DFT results

formula, symmetry, theory, ρ_calc [g/cm3], ΔE vs. competing phases [meV atom⁻¹], cohesive energy (E_coh) [eV per atom]
TlSrO2Cl, C2/m, r2SCAN meta-GGA, 5.72, 11, 4.06